Simulation summary

Formula & Symmetry & Case & Functional & Remark & Result \\
\hline
cubic Al2CY6(111) surface & Fm-3m & 16.6 Å film & PBEsol & - & surface energy 1.10 J/m² \\
hexagonal CNbRuZr(11-20) surface & P-6m2 & 7.8 Å film & EV93 & - & work function 3.04 eV \\
tetragonal Ru2VZn & P4/mmm & Va_Zn^× defect, 32-atom cell, from the pure elements & MACE-MPA-0 (machine-learned potential) & - & defect formation energy 2.10 eV \\
Ti5CrC2N4 & P1 & neutral C vacancy (next to 2 Cr and 4 Ti), 24-atom cell & PBEsol+DMFT & - & largest lasting moment of a d shell in the paramagnet 1.936 μB; largest instantaneous moment of a d shell 2.597 μB \\
tetragonal FeZn2(001) surface & I41/amd & 5.4 Å film & r2SCAN & doubtful: the run may have ended in a false, metastable or unconverged electronic or spin state & work function 4.51 eV \\
K2Na2Ag2SbBi & Pm & - & HSEsol & doubtful: it includes the strain energy of another functional's geometry & energy of mixing from Na4Ag2SbBi and K4Ag2SbBi in the Amm2 structure 25.86 meV/atom \\
triclinic LaLu7O28Si8 & P1 & - & r2SCAN & - & mean distance from La to its 7 nearest neighbours 2.422 Å \\
orthorhombic Ba3Bi4Ca4S2Sr & Amm2 & - & r2SCAN & - & volume 36.0 Å³ per atom \\
rhombohedral As8Ga3In5 & R3 & Si_Ga defect, 1 in 6 & HSE06 & doubtful: it includes the strain energy of another functional's geometry & substitution energy 1.24 eV \\
tetragonal BaO3Zr & I4/mcm & Re_Zr defect, 1 in 6 & PBEsol & - & substitution energy 6.40 eV \\
orthorhombic Ba3Cu2O5 & Immm & - & r2SCAN & - & lattice constant a 3.809 Å; lattice constant b 4.066 Å; lattice constant c 20.96 Å; density 6.334 g/cm³; mean distance to the nearest neighbour 2.183 Å; shortest distance between two atoms 1.926 Å \\
tetragonal AgCa2NRh & P4/mmm & Cd_Ca defect, 1 in 12 & MACE-MPA-0 (machine-learned potential) & - & substitution energy 1.56 eV \\